First-principles data

HSE06 gives Cu3VSe3Te (space group R3m, No. 160) (at the lattice parameters of Cu3NbSe3Te) a theoretical bandgap of 1.56 eV.
r2SCAN gives ZnC4H4S4 (space group C2, No. 5) a mean high-frequency relative permittivity of 3.528 and a polarization-averaged long-wavelength refractive index of 1.878.